Computed values

Li2CoRh2O6 [C2/m] was studied in hybrid DFT (HSE06), where its largest absolute integrated magnetization in any Rh atomic sphere equals 0.31 μ_B and its largest absolute integrated magnetization in any O atomic sphere equals 0.11 μ_B.
Within DFT (r2SCAN), YSnS [P4/nmm] is found to have a 4d-projected local density of states at the Fermi level per eV per yttrium atom of 0.51, a 5s-projected local density of states at the Fermi level per eV per tin atom of 0.038, a 5p-projected local density of states at the Fermi level per eV per tin atom of 0.45 and a 3p-projected local density of states at the Fermi level per eV per sulfur atom of 0.057.
Within r²SCAN+rVV10, intermetallic Mg₂Bi [No. 129] is found to have a Bi 6s orbital occupancy per atom of 1.9, an occupied Bi 6s band center relative to the Fermi level of -11.77 eV, a Bi 6p orbital occupancy per atom of 4.6 and an occupied Bi 6p band center relative to the Fermi level of -3.40 eV.
Within DFT (r2SCAN), Rh3PtSi2 [Pmc21] is found to have an average QTAIM charge of Rh of -0.54 e, an average QTAIM charge of Pt of -0.63 e and an average QTAIM charge of Si of 1.13 e.
Within DFT (r2SCAN), zirconium niobium oxide (Zr₉Nb₄O₃) [No. 194] is found to have a hyperbolic bandwidth of 0.00 eV and an avg. Im ε_inter for λ from 800 to 2500 nm of 49.
Within hybrid DFT (HSE06), Yb3Co2H12 [P-3m1] is found to have a theoretical smallest direct band-gap energy Eg,dir of 1.29 eV.
yttrium scandium phosphide (YScP₂) [No. 123] was studied in hybrid DFT (HSE06), where its theoretical energy gap equals 0.00 eV.
barium gallium iridium oxide (Ba₂GaIrO₆) [No. 225] was studied in DFT (r2SCAN), where its average spin moment per Ir atom including induced moments equals 1.99 μ_B.
thallium thorium neptunium telluride (Tl₃ThNp₂Te₆) [No. 12] was studied in r²SCAN+rVV10, where its nearest-neighbour bond length d(Th–Te) equals 3.15 angstrom, its nearest-neighbour bond length d(Np–Te) equals 3.17 angstrom and its nearest-neighbour bond length d(Tl–Te) equals 3.42 angstrom.
Within DFT (r2SCAN), intermetallic WNi₆Zn [No. 123] is found to have a D(EF) of 0.14 per eV per atom.
Within DFT (r2SCAN), Ir-193 Mossbauer data on intermetallic VIr₂Pt [No. 123] is found to have an Ir IS vs. Ir metal of 0.42 mm/s.
Within DFT (r2SCAN), antiperovskite Fe₃SnN is found to have a main component Vzz of the EFG tensor at Fe of -4.58 ×10²¹ V/m², an EFG asymmetry (Fe) of 0.00, a main component Vzz of the EFG tensor at Sn of 0.00 ×10²¹ V/m² and a main component Vzz of the EFG tensor at N of 0.00 ×10²¹ V/m².
Within DFT (r2SCAN), Ag₃Sb₄S₈ [No. 12] is found to have a theoretical energy gap of 0.00 eV.
C₁₀H₁₆O₄ [No. 4] was studied in r²SCAN+rVV10 shifted to the HSE06 gap, where its energy at which direct absorption first reaches 1 per micrometre equals 6.08 eV, its theoretical E_onset − Eg equals 0.11 eV, its energy at which direct absorption first reaches 10 per micrometre equals 7.35 eV, its direct contribution to the absorption coefficient at 589 nm equals 0.00 per μm and its limiting efficiency of a 0.5-micrometre-thick solar cell based on the direct absorption spectrum equals 0.0 %.
Ti₄C₃P [No. 166] was studied in DFT (r2SCAN), where its 400–700 nm absorption cross section per volume of a sphere in water in the small-particle limit equals 12 μm²/μm³ and its 700–1350 nm absorption cross section per volume of a sphere in water in the small-particle limit equals 5.5 μm²/μm³.
ZnMn5S8 [F-43m] was studied in DFT (r2SCAN), where its average volume per atom equals 18.6 Å^3/atom.